Computed values

* Nb6RuAu in Pm-3: SevenNet-l3i5 (machine-learned potential) cell volume per atom 17.8 Å³/atom
* Al1 As2 B1 in P$\bar{4}$m2, +0.8% uniaxial strain along [001]: MS2 cell volume per atom 18.1 Å³/atom
* As1 Mn3 Pt1 in P$\bar{4}$m2: hybrid DFT (HSE06) cell volume per atom 21.0 Å³/atom
* Hf4 In1 Rh1 in P4/mmm: r2SCAN+D3(BJ) cell volume per atom 20.1 Å³/atom
* N4 V2 Zn1 in Fd$\bar{3}$m: DFT-LDA cell volume per atom 9.7 Å³/atom
* C1 N3 Nb2 V2 in P2/m: vdW-DF3-opt2 cell volume per atom 9.7 Å³/atom
* Al1 In1 Mo2 O8 in P$\bar{3}$m1, -0.5% biaxial strain in the (0001) plane: DFT (PBEsol) cell volume per atom 16.0 Å³/atom
* Cs1 H4 K1 Rb2 in P4/mmm, -3% biaxial strain in the (001) plane: PET-OMat-S (machine-learned potential) cell volume per atom 26.9 Å³/atom